First-principles data

Within DFT (LDA), ordered KLi4Ta0.5Nb0.5O5 (P1) ((010) biaxial strain, ε = +1.6%) is found to have a longest Ta–X distance (X = first-shell neighbor) of 2.301 Å and a perpendicular strain ε⊥ along the (010) normal of -0.965 %.
Within DFT-PBEsol, ordered Ta1.5Nb0.5O5 (Amm2) ((001) biaxial strain, ε = +0.8%) is found to have a longest Ta–X distance (X = first-shell neighbor) of 1.992 Å and a perpendicular strain ε⊥ along the (001) normal of -0.553 %.
Ta3CN2 (Amm2) (+0.8% [100] uniaxial strain) was studied in DFT-PBEsol, where its longest Ta–X distance (X = first-shell neighbor) equals 2.180 Å and its ⟨ε⊥⟩ equals -0.161 %.
ordered Ta0.25Nb1.75CN (C2) ((001) biaxial strain, ε = +1.6%) was studied in DFT (r2SCAN), where its longest Ta–X distance (X = first-shell neighbor) equals 2.250 Å and its perpendicular strain ε⊥ along the (001) normal equals -1.207 %.